When tetragonal KZnAs in P4/nmm, tetragonal is calculated with DFT-PBEsol, the formation energy is -0.43 eV/atom.